Computed values

formula; space group; system; method; electron affinity (EA) [eV]; measured
half-Heusler ZrPtSn(100) surface; -; outermost layer a half layer of Pt, subsurface ZrSn, from the bulk band edges; HSE06; 3.47; -
monoclinic GaTe; C2/m; (20-1) surface, ending in Te over Te and Te, from the bulk band edges; HSE06; 3.43; -
triclinic RuSi4P4(101) surface; P1; outermost layer a half layer of P, subsurface P and Si, from the bulk band edges; HSE06; 3.98; -
CdS; R3m; (11-20) surface, ending in CdS over CdS, from the bulk band edges; r2SCAN+rVV10; 4.75; CdS (P63mc): electron affinity 4.5 eV (n-type)
CuCo3(PO4)4; Pm; (10-1) surface, ending in 2 O over O and Co, from the bulk band edges; r2SCAN; 7.99; -
anti-K2NiF4-type Ca4As2O(001) surface; -; outermost layer Ca, subsurface As, from the bulk band edges; r2SCAN; 2.16; -
tetragonal Sr3Cu2Sc2O5S2(101) surface; I4/mmm; outermost layer a half layer of Sr, subsurface O, from the bulk band edges; r2SCAN; 0.85; -
tetragonal LaZn2PN4(100) surface; I-42m; outermost layer 2 N, subsurface LaZn2P, from the bulk band edges; r2SCAN; 3.57; -